DFT results

formula & symmetry & system & functional & remark & result \\
\hline
hydroxylated monoclinic ZrO2(-111), with 4.5 bridging OH per nm² & - & O atom (in C4H13N2OZr; bonded to H and Zr, and to Zr of the surface) of the adsorbed product of the step O-Zr(NMe2)3* + H2O → O-Zr(NMe2)2(OH)* + HNMe2 (earlier: Zr(NMe2)4 binds at O-H and loses NMe2 as HNMe2), coverage 0.75 per nm² & PBEsol ΔSCF on r2SCAN+rVV10 geometries & not checked against measurements; the product may have lower forms & O 1s core-level shift with respect to O bound to 2 H atoms in gaseous H2O -3.20 eV \\
wurtzite Al0.67Sc0.33N with As on 2.08% of the anion sites & - & stress-free, one quasi-random Al32Sc16N47As cell & PBEsol & not checked against measurements & a lattice parameter 3.287 Å; lattice constant c 4.992 Å \\
InGaZnO4 & P2/m & Cr on Ga's site, with its cations ordered, net spin 1 μB at charge +2 and 2 μB at charge +1 & DD-r2SCAN & - & charge-state transition level (+/2+) referenced to the VBM 0.64 eV; charge-state transition level (+/2+) under the CBM 3.44 eV \\
the gas-phase reaction Mo(cyclo[CH2CHCHCHCHCHCH])(CO)2 + SiH3NHSiH3 → MoH(cyclo[CH2CHCHCHCHCHCH])(N(SiH3)2)(CO)2 & - & second reactant: a molecular model of an imide bridge; surface modeled: silicon nitride & ωB97M-V//ωB97X-D3(BJ) & not checked against measurements & activation enthalpy at 298 K relative to the separated reactants on the singlet surface -3.9 kJ/mol \\
a-SiO2 with an OH site density of 4.1 sites/nm² & - & reaction O-H* + Hf(OiPr)4 → O-Hf(OiPr)3* + iPrOH (Hf(OiPr)4 = tetraisopropoxohafnium), 1.45 nm² periodic slab, gas held at 10 Pa & transition-state theory on rev-vdW-DF2//r2SCAN+rVV10 & this method missed its lab check on sticking probabilities; a lower path may exist; one patch of a glass that a learned potential made; the slab has a lower form & common logarithm of the net per-site reaction rate in s⁻¹ at 150 °C, competition from other reactions ignored 4.1; common logarithm of the net per-site reaction rate in s⁻¹ at 250 °C, competition from other reactions ignored 4.1; common logarithm of the net per-site reaction rate in s⁻¹ at 350 °C, competition from other reactions ignored 3.8; common logarithm of the net per-site reaction rate in s⁻¹ at 450 °C, competition from other reactions ignored 3.0 \\
an isolated pair of neutral Ga and Au atoms & - & lowest electronic state found, head-on collision, by centre-of-mass energy & scalar-relativistic PBE0 & not checked against measurements & distance of closest approach r0 at E = 1000 eV 0.672 Å; distance of closest approach r0 at E = 3000 eV 0.4968 Å \\
gas-phase reaction TeH(CF3) → TeH + CF3 & - & - & a collision-limit estimate on ωB97M-V//PBE0-D3(BJ) & not checked against measurements; spin-orbit coupling is treated only roughly & maximum possible log10 k∞ at 200 °C, k∞ in s⁻¹ -6.2; maximum possible log10 k∞ at 300 °C, k∞ in s⁻¹ -2.2; maximum possible log10 k∞ at 400 °C, k∞ in s⁻¹ 0.7 \\
amorphous hydrogenated carbon (a-C:H) containing 36 at.% hydrogen (C96H54 model) & - & one Kr atom, bottleneck of one simulation box, all-C ring of size 17, nearest atom of the unperturbed glass 1.51 Å from the center, minimum guest–host separation r(Kr···H) = 2.21 Å & transition-state theory on r2SCAN+rVV10 & not checked against measurements; the glass is a bond-switching model; uncertain by an order of magnitude or more; a real film may be far more permeable & base-10 logarithm of the gas permeability of that cell in mol/(m·s·Pa) at 25 °C in the dilute limit -68.4; base-10 logarithm of the gas permeability of that cell in mol/(m·s·Pa) at 200 °C in the dilute limit -48.5; base-10 logarithm of the gas permeability of that cell in mol/(m·s·Pa) at 400 °C in the dilute limit -38.4 \\
LiF(100) & - & A = 1.18 nm² per surface cell & r2SCAN+rVV10 & - & highest occupied energy level of the slab with respect to vacuum -8.18 eV; LUMO energy of the slab with respect to the vacuum level -0.41 eV \\
a-HfO2 with an OH site density of 6.7 sites/nm² & - & reaction [C4H9S]* + MoO2Cl2 → Cl* + [C4H9S]MoO2Cl at a full inhibitor layer of butanethiol (bound by BuSH + OH* → C4H9S* + H2O; 3.3 per nm²), slab cell with a surface area of 1.19 nm² & optB88-vdW//r2SCAN+rVV10 & not checked against measurements; in the adsorbed product the ligand only bridges to the surface; one patch of a glass that a learned potential made & ΔE, separated reactants → adsorbed products -0.68 eV \\
a-In-Ga-O (cation ratio In:Ga = 1:2) & - & In atom (neighbours O at 2.09, 2.17, 2.17, 2.19 and 2.26 Å; nearest metal Ga at 3.04 Å; 2.43 Å from the defect) at an O vacancy (charge +1; the missing O was bonded to 2 In and 1 Ga; nearest metals Ga at 1.9 Å, In at 2.1 Å, In at 2.4 Å, Ga at 3.0 Å and Ga at 3.4 Å) & HSE06 on r2SCAN geometries & a learned potential made the glass; this form is never the stable one in HSE06 & integrated s spin density within the atom's PAW sphere 0.002 electrons; p-electron spin moment of the atom within its PAW sphere 0.000 electrons; spin-up minus spin-down d occupation in the atom's PAW sphere 0.000 electrons \\
iridium & Fm-3m & unsupported 0.68-nm-thick nanosheet with (110) faces, made, slab of 5 atomic layers, ordered N adlayer (9.5 atoms/nm²) on the top surface, 300 K, transport along [001] & PBEsol on rescaled r2SCAN geometries & not checked against measurements; for the clean film: functionals differ widely on its moments & fraction of the adsorbate-free film's ballistic conductance along the same lattice direction 0.694 \\
Ce-doped tetragonal ZrO2 (P42/nmc) with 6.25% of the cation sites substituted & - & epitaxial constraint: polar phase (111), biaxial strain -1%, orientation of lowest energy for this phase, 1 SQS, Zr30Ce2O64 & PBEsol & the same calculation in r2SCAN+rVV10 missed its lab check & mean strain-clamped static permittivity, electronic plus ionic 50.3; clamped static out-of-plane κ for a fourfold axis about 55° to the film normal 61.6; lowest eigenvalue of the clamped static dielectric tensor 21.1; intermediate principal static dielectric constant at constant strain 49.6; maximum principal static dielectric constant, strain-clamped 80.3 \\
bare TiN(100) slab & - & reaction aniline → C6H6N* + H* (by C-H scission, with the H going to the surface's N), slab cell with a surface area of 1.16 nm² & rev-vdW-DF2//r2SCAN+rVV10 & r2SCAN+rVV10 missed its lab check on barriers & activation energy Ea referenced to the adsorbed state 1.48 eV; transition-state energy relative to the separated reactants 0.32 eV \\
bilayer of α-In2Se3-type Ga2Se3 (fourfold side down) on α-In2Se3-type Ga2Se3 (fourfold side up) sliding from AcBbA BcCaB to AcBbA CaAbC stacking & - & registry given bottom first, anions in caps & r2SCAN+rVV10 & not checked against measurements & lattice parameter fixed to that of the isolated monolayer 3.776 Å; magnitude of the electrostatic potential step across a lone α-In2Se3-type Ga2Se3 layer on this lattice 1.285 V; change in the electrostatic potential offset (upper vacuum plateau minus lower) 32.1 mV; reversible 2D polarisation P⊥ (half the absolute change in perpendicular dipole moment per unit area) 0.142 pC/m; Eb 15.53 meV/Å²; monolayer C11^2D 100.3 N/m \\
gaseous Nb(O)Me & - & name: methyloxoniobium & B2GP-PLYP-D3(BJ)//ωB97X-D3(BJ) & not checked against measurements & vertical ionization energy 7.26 eV; IE_ad 7.24 eV; vertical electron affinity (VEA) 0.82 eV \\
gaseous CuCp(OH) & - & name: (cyclopentadienyl)(hydroxo)copper & ωB97M-V//ωB97X-D3(BJ) & - & C 2p contribution to the hole orbital after ionisation without geometry relaxation 79 %; Cu 3d contribution to the hole orbital after ionisation without geometry relaxation 18 %; √⟨r²⟩ of the orbital emptied upon vertical ionization 1.8 Å \\
diamond cubic Si & Fd-3m & Sc on Si's site, charge 0, spin 1/2, about Cs symmetry, nucleus: Sc with 4 Si at 2.61 to 2.67 Å, part of the defect, 2.67 Å from the atom with the most spin & HSE06 & sensitive to the k-mesh & Voronoi spin population of the atom 0.183 electrons; PAW-sphere s spin population of the atom 0.005 electrons; atomic p spin population ρp (PAW sphere) 0.023 electrons; atomic d spin population ρd (PAW sphere) 0.120 electrons \\
clean ruthenium (0001) surface & - & bis(ethylcyclopentadienyl)ruthenium adsorbed on a full inhibitor layer of CF3COOH (bound by CF3COOH → C2O2F3* + ½ H2; 6.3 per nm²), slab cell with a surface area of 1.57 nm² & transition-state theory on r2SCAN+rVV10 & not checked against measurements; with estimated vibrations & Arrhenius activation energy of molecular desorption at 250 °C 0.74 eV; log10(ν_des / s⁻¹) for desorption of the intact molecule at 250 °C 18.2; log10(k_des/s⁻¹) for molecular desorption at 150 °C 9.5; log10(k_des/s⁻¹) for molecular desorption at 250 °C 11.2; log10(k_des/s⁻¹) for molecular desorption at 350 °C 12.3 \\
gaseous AlPhCl2 & - & name: dichloro(phenyl)aluminium & ωB97X-D3(BJ) & - & charge on the Al atom from Hirshfeld population analysis (HPA) 0.54 e; Hirshfeld charge on the phenyl ligand -0.13 e; Hirshfeld partial charge on each chlorine atom -0.21 e \\
CH2CO on Cu(111) & - & - & detailed balance with unit sticking on optB88-vdW//rev-vdW-DF2 & the same calculation in rev-vdW-DF2 missed its lab check on binding energies & log10 of the desorption rate constant in s⁻¹ at 200 °C 11.7; log10 of the desorption rate constant in s⁻¹ at 300 °C 12.3; log10 of the desorption rate constant in s⁻¹ at 400 °C 12.7 \\
gas-phase reaction [Ag(iPr-amd)]2 → 2 Ag(iPr-amd) & - & iPr-amd: N,N'-diisopropylacetamidinato & PBE0-D3(BJ) & not checked against measurements & dissociation enthalpy at 298 K 306.1 kJ/mol; entropy of reaction, ΔS_rxn (T = 298 K, P = 1 bar) 241 J/(mol K) \\
gas-phase reaction [SnMe2]2 → 2 SnMe2 & - & - & ωB97M-V//PBE0-D3(BJ) & - & dissociation enthalpy at 298 K 116.8 kJ/mol; G(products) − G(reactants) at 298 K and 1 bar 70 kJ/mol; G(products) − G(reactants) at 500 K and 1 bar 36 kJ/mol; G(products) − G(reactants) at 700 K and 1 bar 2 kJ/mol \\
(0001)-oriented α-Al2O3 with its surface hydroxylated to 15.3 bridging OH per nm² & - & C atom (in C4H10Ga; bonded to 2 H, C and Ga; one of 2 alike) of the adsorbed product of the step O-H* + GaEt3 → O-GaEt2* + C2H6, adsorbate coverage of 0.73 per nm² & HSE06 ΔSCF on r2SCAN+rVV10 geometries & its lab check passed, but had no case like this; the product may have lower forms & C 1s core ionization energy (relative to the vacuum level of the surface with no adsorbate, calibrated using one experimental peak) 287.67 eV \\
a-In-Zn-O (cation ratio In:Zn = 2:1) & - & O atom (bonded to 2 In and 1 Zn; to 3 In and 1 Zn without the defect; 3.00 Å from the defect) at an O vacancy holding one H (charge +1; as H on metal; the missing O was bonded to 3 In and 1 Zn; nearest metals Zn at 1.8 Å, In at 2.1 Å, In at 2.3 Å, In at 2.6 Å and In at 3.4 Å) & r2SCAN & such values missed their lab check; a learned potential made the glass; the sign means little, as η is near 1 & ¹⁷O quadrupole coupling constant (C_Q) 1.24 MHz; asymmetry ηQ of the quadrupole coupling tensor 0.94 \\
interstitial H near the interface of monoclinic ZrO2(001) on amorphous SiO2 & - & 6.3 Å into the amorphous SiO2 from interface 1, bonded to 1 O at charge +1, bonded to 1 Si at charge -1 & TASK & one site in one model; shallow levels aren't counted; its depth differs with its charge & stable charge state with the Fermi level at the VBM of monoclinic ZrO2 1 e; most stable charge state with the Fermi level at the conduction-band minimum of monoclinic ZrO2 -1 e \\
gas-phase reaction WCl3(OH)3 → WCl2(OH)3 + Cl & - & - & a collision-limit estimate on CCSD(T)//PBE0-D3(BJ) & not checked against measurements & maximum possible log10 k∞ at 200 °C, k∞ in s⁻¹ -8.6; maximum possible log10 k∞ at 300 °C, k∞ in s⁻¹ -4.1; maximum possible log10 k∞ at 400 °C, k∞ in s⁻¹ -1.0 \\
V on Ta's site in amorphous Ta4N5 & - & mean over sites & r2SCAN & a learned potential made the glass & net atomic charge of V from Bader analysis 1.45 e; Bader volume of V 9.7 Å³; atomic magnetic moment of V 1.30 μB; NN distance around V 2.00 Å \\
electron-attachment-induced cleavage of vapor-phase RuI3 into neutral RuI2 and the atomic iodine anion & - & - & r2SCAN-D4//ωB97X-D3(BJ) & not checked against measurements & 0 K thermochemical threshold energy -1.05 eV \\
gaseous PH2(NH2) & - & name: aminophosphine & ωB97M-V without VV10//ωB97X-D3(BJ) & - & magnitude of the dipole moment 1.51 D \\
the reaction CH2CH* + O* → CH2C* + OH* on Rh(111) & - & - & optB88-vdW//rev-vdW-DF2 & the same calculation in rev-vdW-DF2 missed its lab check & activation barrier from reactants adsorbed at infinite separation 1.16 eV \\
orthorhombic (Pca2_1) HfO2(001) ferroelectric capacitor with W-terminated WN(0001) electrodes at zero bias & - & monodomain ferroelectric 8 cation layers thick, NiAs-phase WN strained to be commensurate with it, sharp interfaces, zero of polarization at cubic fluorite & r2SCAN+rVV10 & this method missed its lab check; the electrode is strained by up to 6.7%; includes any change in the interface's bonding & switching-induced shift of the electron injection barrier (P away from minus toward the electrode) -0.41 eV; change in electron Schottky barrier height on polarization reversal, scaled to a thick film (P away from minus toward the electrode) -0.38 eV; effective screening length -0.031 Å \\